A (101) thin film of Sn2PdMg2 (roughly 9 angstroms thick, using the ordered phase's crystallographic axes, outermost magnesium atoms replaced by indium) was studied in SCAN+rVV10, where its density of states within about 0.2 eV of the Fermi level equals 0.323 states/eV per atom.

Al2SrTe4 (space group P4/nbm, no. 125) was studied in PET-OMat-S (machine-learned potential), where its bulk modulus equals 22 GPa.

Within DFT (r2SCAN), a neutral titanium-site vacancy (V_{Ti}) in Ti2LaSrO6 (space group I-42m, no. 121) (40-atom supercell, referenced to the pure elements) is found to have a defect formation energy of 4.03 eV.

The (10-10) surface of Ti2Si (space group P-62m, no. 189) (5.9 Å thick film) was studied in hybrid DFT (HSE06) (remark: doubtful: it includes the strain energy of another functional's geometry), where its surface energy equals 2.65 J/m².